* rhombohedral AuVO3 (R-3): SCAN volume 12.0 Å³/atom